Task: estimate the HSE06 result for the (11-20) surface of LiMnIrO6 in P312 (10.0 Å film).
Answer: ionization potential 7.84 eV

Q: What does HSE06 give for CdTe<sub>5</sub>Zn<sub>4</sub> (1 0 0) in I-4, no. 82 (9.7 Å film)?
A: The ionization potential is 5.77 eV.

Q: What does TM give for Ga<sub>4</sub>HgP<sub>4</sub>Se (11-20) in R3m, no. 160 (7.8 Å film)?
A: The ionization potential is 5.45 eV.

Task: estimate the r²SCAN+rVV10 result for a sheet of HgVO3 in P-1 (2 layers).
Answer: ionization potential 7.90 eV

Task: estimate the r2SCAN result for the (001) surface of VSnS4 in P21/c (9.3 Å film) (remark: doubtful).
Answer: ionization potential 4.97 eV

Q: What does r2SCAN give for the (010) surface of Ba2Cu2HfS5 in C2/m (3.9 Å film)?
A: The ionization potential is 4.81 eV.

Q: What does PBEsol give for GeInO<sub>3</sub> (10-10) in P-31m, no. 162 (4.6 Å film)?
A: The ionization potential is 5.52 eV.

Q: What does HISS give for CdTe<sub>3</sub>Zn<sub>2</sub> (1 0 0) in Cmc2<sub>1</sub>, no. 36 (19.7 Å film)?
A: The ionization potential is 6.02 eV.

Q: What does HSE06 give for the (10-10) surface of Cd5ZnTe6 in P31m (13.6 Å film)?
A: The ionization potential is 5.78 eV.

Q: What does rev-vdW-DF2 give for Li<sub>2</sub>O (0 0 1) in P4<sub>2</sub>/mnm, no. 136 (18.4 Å film)?
A: The ionization potential is 5.14 eV.

Task: estimate the HSE06 result for the (100) surface of CdC4N2H4Cl2 in C2/m (11.5 Å film).
Answer: ionization potential 7.35 eV

Q: What does HSE06 give for Br<sub>4</sub>Cl<sub>2</sub>HfIn<sub>2</sub> (0 0 1) in C2/m, no. 12 (17.9 Å film)?
A: The ionization potential is 6.98 eV.

Q: What does r²SCAN+D3(BJ)-ATM give for AsIn<sub>4</sub>N<sub>3</sub> (11-20) in P3m1, no. 156 (5.5 Å film)?
A: The ionization potential is 5.11 eV.

Q: What does HISS give for SeTe<sub>4</sub>Zn<sub>5</sub> (1 0 0) in I-4m2, no. 119 (4.2 Å film)?
A: The ionization potential is 6.17 eV.

Task: estimate the HSE12s result for a sheet of Ge4Se3Te in P21/m (1 layer).
Answer: ionization potential 4.75 eV

Q: What does optB88-vdW give for AgSe<sub>2</sub>Y (11-20) in P-3m1, no. 164 (12.1 Å film)?
A: The ionization potential is 5.50 eV.

Q: What does r2SCAN give for a (110) slab of BeSb<sub>2</sub>Sn (about 11 Å thick (on the ordered crystal's own axes), with P for the outermost Sb)?
A: The ionization potential is 4.91 eV.

Task: estimate the r²SCAN+SOC result for MgSe<sub>2</sub>Sr (10-10) in R-3m, no. 166 (9.5 Å film) (remark: doubtful: the cells may differ in a second way, such as a distortion that only some of them made, so their differences needn't come from the stated change).
Answer: ionization potential 4.45 eV

Q: What does HISS give for a (100) film of Mg2TaN3 (about 10 Å thick ({11-20} on the underlying hexagonal axes))?
A: The ionization potential is 5.82 eV.

Task: estimate the PBEsol result for Ca<sub>3</sub>Se<sub>4</sub>Sn (1 1 0) in P4/mmm, no. 123 (8.8 Å film).
Answer: ionization potential 3.94 eV

Task: estimate the r2SCAN result for tetragonal AgCl<sub>2</sub>Cs (1 0 0) (5.0 Å film).
Answer: ionization potential 5.90 eV

Task: estimate the mBEEF result for AgAl<sub>2</sub>AuO<sub>4</sub> (11-20) in P-6m2, no. 187 (7.2 Å film).
Answer: ionization potential 4.48 eV

Task: estimate the HSE06 result for FrInO<sub>2</sub> (1 1 0) in I-42d, no. 122 (20.2 Å film) (remark: doubtful: the cell may not be fully relaxed).
Answer: ionization potential 5.27 eV

Q: What does HSE06 give for the (010) surface of Cu2CdGeSSe3 in Cm (16.0 Å film)?
A: The ionization potential is 5.99 eV.